Computed values

Formula & Symmetry & Theory & Calculated band gap [eV] \\
\hline
Fr2AuCl5 & I4mm & HSE & 1.7 \\
PH2F3 & No. 36 & HSE & 8.6 \\
TaMnGa & Imma & r²SCAN & 0.0 \\
SrHfS3 & No. 161 & r²SCAN & 1.8 \\
BaCdS2 & No. 62 & HSE & 2.6 \\
TiSi2O6 & No. 61 & r²SCAN & 4.7 \\
Ti6IrSn & Pm-3 & r²SCAN & 0.0 \\
RhPtAu2 & No. 99 & r²SCAN & 0.0 \\